Relaxed structures from a DFT study of CH3F adsorbed on Si-terminated HfSi(210) (axes b < c < a)

They can include metastable forms and reference structures, such as a clean host or a free molecule. Learned potentials proposed many of the starting structures, and made any amorphous part.

A slab (CFH3Hf24Si24), relaxed in rev-vdW-DF2 with the first 20 atoms held:
53
Lattice="11.48 0 0 -4.7718 9.3161 0 0 0 22.5" pbc="T T F"
Si 0.788 1.233 6
Si 4.815 4.577 6
Si -1.598 5.891 6
Si 2.429 9.235 6
Hf 9.566 1.217 6.156
Hf 3.223 2.393 6.156
Hf 7.18 5.875 6.156
Hf 0.837 7.051 6.156
Hf 6.514 2.595 6.669
Hf 0.172 3.771 6.669
Hf 4.129 7.253 6.669
Hf -2.214 8.428 6.669
Si 4.923 0.411 6.825
Si 8.95 3.754 6.825
Si 2.537 5.069 6.825
Si 6.564 8.412 6.825
Si 2.329 3.303 8.543
Si 7.395 4.618 8.543
Si -0.057 7.961 8.543
Si 5.009 9.276 8.543
Hf 0.738 1.109 8.759
Hf 4.687 4.613 8.762
Hf -1.649 5.768 8.762
Hf 2.3 9.275 8.751
Hf 4.032 1.339 9.241
Hf 9.174 2.484 9.249
Hf 1.643 6.001 9.243
Si 0.077 3.76 9.349
Hf 6.791 7.144 9.253
Si -2.31 8.416 9.347
Si 6.452 2.526 9.382
Si 4.066 7.189 9.355
Hf 2.237 3.339 11.179
Hf 7.367 4.532 11.191
Hf -0.155 7.995 11.174
Hf 4.985 9.193 11.185
Si -0.146 2.081 11.347
Si 2.556 7.986 11.326
Si 4.949 3.321 11.364
Si -2.539 6.734 11.36
Hf 1.582 0.085 11.619
Hf -0.792 4.752 11.624
Hf 4.354 5.904 11.621
Hf 6.743 1.242 11.723
Si 3.962 1.193 12.041
Si 9.057 2.561 12.049
Si 1.607 5.855 12.064
Si 6.647 7.205 12.071
F 6.787 1.015 14.046
H 2.047 8.338 14.518
H 0.459 9.187 14.723
C 1.544 9.246 14.868
H 6.59 0.196 15.894

A slab (CFH3Hf24Si24), relaxed in rev-vdW-DF2 with the first 20 atoms held:
53
Lattice="11.48 0 0 -4.7718 9.3161 0 0 0 22.5" pbc="T T F"
Si 0.788 1.233 6
Si 4.815 4.577 6
Si -1.598 5.891 6
Si 2.429 9.235 6
Hf 9.566 1.217 6.156
Hf 3.223 2.393 6.156
Hf 7.18 5.875 6.156
Hf 0.837 7.051 6.156
Hf 6.514 2.595 6.669
Hf 0.172 3.771 6.669
Hf 4.129 7.253 6.669
Hf -2.214 8.428 6.669
Si 4.923 0.411 6.825
Si 8.95 3.754 6.825
Si 2.537 5.069 6.825
Si 6.564 8.412 6.825
Si 2.329 3.303 8.543
Si 7.395 4.618 8.543
Si -0.057 7.961 8.543
Si 5.009 9.276 8.543
Hf 0.738 1.109 8.77
Hf 4.686 4.612 8.754
Hf -1.645 5.764 8.76
Hf 2.3 9.271 8.75
Hf 4.029 1.338 9.245
Hf 9.18 2.486 9.248
Hf 1.64 5.995 9.24
Hf 6.796 7.143 9.253
Si 6.45 2.527 9.352
Si 0.076 3.76 9.377
Si 4.067 7.184 9.352
Si -2.304 8.415 9.351
Hf 2.24 3.331 11.186
Hf 7.369 4.522 11.183
Hf -0.142 7.991 11.176
Hf 4.987 9.184 11.186
Si -2.534 6.727 11.327
Si 2.57 7.98 11.344
Si -0.149 2.077 11.368
Si 4.948 3.32 11.359
Hf 1.592 0.086 11.625
Hf 6.734 1.237 11.616
Hf 4.364 5.901 11.618
Hf -0.796 4.748 11.726
Si 9.025 2.518 12.044
Si 1.631 5.855 12.045
Si 3.991 1.184 12.067
Si 6.66 7.199 12.071
F -1.014 4.901 14.042
H -2.011 6.615 14.546
H -0.199 6.679 14.646
C -1.1 6.089 14.853
H -1.146 5.739 15.889

A slab (CFH3Hf24Si24), relaxed in rev-vdW-DF2 with the first 20 atoms held:
53
Lattice="11.48 0 0 -4.7718 9.3161 0 0 0 22.5" pbc="T T F"
Si 0.788 1.233 6
Si 4.815 4.577 6
Si -1.598 5.891 6
Si 2.429 9.235 6
Hf 9.566 1.217 6.156
Hf 3.223 2.393 6.156
Hf 7.18 5.875 6.156
Hf 0.837 7.051 6.156
Hf 6.514 2.595 6.669
Hf 0.172 3.771 6.669
Hf 4.129 7.253 6.669
Hf -2.214 8.428 6.669
Si 4.923 0.411 6.825
Si 8.95 3.754 6.825
Si 2.537 5.069 6.825
Si 6.564 8.412 6.825
Si 2.329 3.303 8.543
Si 7.395 4.618 8.543
Si -0.057 7.961 8.543
Si 5.009 9.276 8.543
Hf 0.737 1.109 8.759
Hf 4.686 4.613 8.761
Hf -1.649 5.769 8.761
Hf 2.3 9.274 8.75
Hf 4.031 1.339 9.24
Hf 9.173 2.484 9.249
Hf 1.642 6.001 9.242
Si 0.076 3.76 9.348
Hf 6.79 7.144 9.254
Si -2.31 8.417 9.348
Si 6.45 2.526 9.381
Si 4.065 7.19 9.356
Hf 2.236 3.341 11.179
Hf 7.364 4.535 11.187
Hf -0.154 7.996 11.179
Hf 4.982 9.193 11.188
Si -0.147 2.082 11.346
Si 2.556 7.986 11.343
Si 4.947 3.323 11.361
Si -2.539 6.736 11.359
Hf 1.579 0.086 11.62
Hf -0.794 4.753 11.622
Hf 4.353 5.905 11.621
Hf 6.741 1.242 11.714
Si 3.959 1.196 12.038
Si 9.054 2.563 12.046
Si 1.605 5.856 12.061
Si 6.646 7.205 12.071
F 6.729 1.142 14.051
H 5.26 2.413 14.69
H 6.959 3.056 14.738
C 6.307 2.197 14.934
H 6.427 1.805 15.949

A slab (CFH3Hf24Si24), relaxed in rev-vdW-DF2 with the first 20 atoms held:
53
Lattice="11.48 0 0 -4.7718 9.3161 0 0 0 22.5" pbc="T T F"
Si 0.788 1.233 6
Si 4.815 4.577 6
Si -1.598 5.891 6
Si 2.429 9.235 6
Hf 9.566 1.217 6.156
Hf 3.223 2.393 6.156
Hf 7.18 5.875 6.156
Hf 0.837 7.051 6.156
Hf 6.514 2.595 6.669
Hf 0.172 3.771 6.669
Hf 4.129 7.253 6.669
Hf -2.214 8.428 6.669
Si 4.923 0.411 6.825
Si 8.95 3.754 6.825
Si 2.537 5.069 6.825
Si 6.564 8.412 6.825
Si 2.329 3.303 8.543
Si 7.395 4.618 8.543
Si -0.057 7.961 8.543
Si 5.009 9.276 8.543
Hf 0.741 1.106 8.76
Hf 4.686 4.613 8.75
Hf -1.648 5.767 8.77
Hf 2.3 9.27 8.754
Hf 4.026 1.337 9.24
Hf 1.643 5.996 9.245
Hf 6.794 7.145 9.248
Hf 9.182 2.485 9.253
Si 6.453 2.526 9.352
Si 0.082 3.757 9.351
Si 4.064 7.185 9.352
Si -2.31 8.418 9.377
Hf 2.244 3.334 11.176
Hf 7.373 4.526 11.186
Hf -0.146 7.989 11.186
Hf 4.983 9.18 11.183
Si -0.148 2.069 11.327
Si 4.956 3.322 11.343
Si -2.535 6.735 11.368
Si 2.562 7.978 11.359
Hf 6.749 1.243 11.618
Hf -0.794 4.744 11.625
Hf 4.348 5.895 11.615
Hf 1.59 0.089 11.726
Si 4.016 1.198 12.046
Si 6.639 7.176 12.044
Si 9.046 2.541 12.071
Si 1.605 5.843 12.067
F 1.374 0.239 14.043
H 0.337 1.928 14.551
H 2.147 2.037 14.642
C 1.262 1.424 14.854
H 1.231 1.075 15.89
